Computed values

Formula & Space group & Theory & Result \\
\hline
LaTiP₂ & No. 166 & DFT (r2SCAN) & NN Ti–P separation 2.58 Å; NN La–P separation 2.93 Å \\
YPt₂ZnGa₂ & No. 164 & DFT (r2SCAN) & bare intraband plasma frequency ħω_p 6.05 eV; minimum unscreened ħω_p over polarizations 4.62 eV; lowest plasmon energy 14.50 eV; plasmonic figure of merit −ε′/ε″ at 633 nm 0.81; solar absorptivity of the opaque material 34 %; light transmittance τv of a 10 nm layer 42 % \\
CaLaAgSi₃ & No. 69 & DFT (r2SCAN) & Bader partial charge averaged over Ca sites 1.42 e; Bader partial charge averaged over La sites 1.46 e; Bader partial charge averaged over Ag sites -0.82 e; Bader partial charge averaged over Si sites -0.69 e \\
Sr2TaO3N & Immm & DFT (r2SCAN) & electron effective mass me* along the b direction 0.16 mₑ; electron effective mass me* along the a direction 0.27 mₑ \\
FeBi2 & I4/mcm & DFT (r2SCAN) & second-order elastic constant C11 91.4 GPa; second-order elastic constant C12 48.2 GPa; second-order elastic constant C13 53.4 GPa; second-order elastic constant C33 113 GPa; second-order elastic constant C44 15.3 GPa; second-order elastic constant C66 19.8 GPa \\
PrTiGe & No. 129 & DFT (r2SCAN) & Pr 5d contribution to N(EF) in states per eV per Pr atom 0.56; Ti 3d contribution to N(EF) in states per eV per Ti atom 0.70; Ge 4s contribution to N(EF) in states per eV per Ge atom 0.007; Ge 4p contribution to N(EF) in states per eV per Ge atom 0.11 \\
Cs2RbMnCl6 & I4/mmm & r2SCAN+U+rVV10 & effective mass of electrons 1.30 mₑ \\
Ho₅S₇ & No. 12 & DFT (r2SCAN) & B0 86 GPa \\
V₄Mn₂Zn₃C₃ & No. 15 & DFT (r2SCAN) & Bader partial charge averaged over V sites 1.23 e; Bader partial charge averaged over Mn sites 0.69 e; Bader partial charge averaged over Zn sites -0.42 e; Bader partial charge averaged over C sites -1.68 e \\
NiZr4S8 & C2/m & DFT (r2SCAN) & n(Ni 3d) per atom summed over filled states 8.7; centroid of the occupied Ni 3d PDOS (EF = 0) -2.06 eV; n(Zr 4d) per atom summed over filled states 2.7; n(S 3p) per atom summed over filled states 4.6; centroid of the occupied S 3p PDOS (EF = 0) -3.96 eV \\
C14H12F2N4S2 & P-1 & r2SCAN+rVV10 & Bader partial charge averaged over C sites 0.37 e; Bader partial charge averaged over H sites 0.07 e; Bader partial charge averaged over N sites -1.28 e; Bader partial charge averaged over S sites 0.20 e; Bader partial charge averaged over F sites -0.68 e \\
Nb₂F₁₃ & No. 2 & r2SCAN+rVV10 & second-order elastic constant C45 0.9 GPa; second-order elastic constant C46 -1.9 GPa; second-order elastic constant C56 -0.7 GPa \\